First-principles data

When Na₄FeBi₄As [I4/mmm, no. 139] is calculated with DFT (PBE), the density is 6.51 g/cm³, the energy above competing phases is 29 meV/atom, the cohesive energy is 2.50 eV/atom and the states at Fermi level is 0.48 per eV per atom.
When zinc(II) selenide is calculated with an optimally tuned hybrid (PBE-based), the tuned share of exact exchange at short range is 33.6 % and the spread of the Wannier function that it's tuned on is 2.99 Å².
We ran DFT (r2SCAN) on LuPtBe [P63/mmc] and found that its volume is 17.1 Å³/atom.
We ran DFT (r2SCAN) on CuInF₆ [Pnn2, no. 34] and found that its density is 4.66 g/cm³, its energy above competing phases is 35 meV/atom and its cohesive energy is 3.64 eV/atom.